{"compound": "Ni5AuIn9", "space_group": "P31m, no. 157", "method": "PET-OMat-S (machine-learned potential)", "shear modulus (Hill average) [GPa]": 38.84, "Young's modulus (Hill average) [GPa]": 101.4, "elastic constant C11 [GPa]": 127.5, "elastic constant C12 [GPa]": 64.49, "elastic constant C13 [GPa]": 57.59, "elastic constant C33 [GPa]": 173.8}
{"compound": "LiYbAu2P2", "space_group": "P-3m1", "method": "BEEF-vdW", "remark": "doubtful: differences from other cells or methods may come from unequal k-meshes, smearings or other settings", "density of states within about 0.2 eV of the Fermi level [states/eV per atom]": 0.078}